[r2SCANh] ordered Sn0.5Ge0.5O2 in P21/c, neutral missing O atom (v_O): change in net spin moment caused by a single vacancy = 0.00 Bohr magnetons
[r2SCAN+U] CrSO4·3H2O in Cc, neutral O vacancy: change in net spin moment caused by a single vacancy = 0.00 Bohr magnetons
[r2SCAN] TiMnFe4 in F-43m, neutral missing Fe atom (v_Fe): change in net spin moment caused by a single vacancy = 0.28 Bohr magnetons
[r2SCAN+rVV10] AgZn2InTe4 in I-42m, neutral Te vacancy: change in net spin moment caused by a single vacancy = 0.00 Bohr magnetons
[r2SCAN] Li5Cu2Ni3O10 in P-1, neutral missing O atom (v_O): change in net spin moment caused by a single vacancy = 4 Bohr magnetons
[r2SCAN+rVV10] Cu2CdSnTe2Se2 in Fmm2, neutral missing Se atom (v_Se): change in net spin moment caused by a single vacancy = 0.00 Bohr magnetons
[r2SCAN] CuZr4S8 in F-43m, neutral S vacancy: change in net spin moment caused by a single vacancy = 0.00 Bohr magnetons
[r2SCAN] wurtzite-stannite Cu2CdSiSe4, neutral missing Cu atom (v_Cu): change in net spin moment caused by a single vacancy = 0.00 Bohr magnetons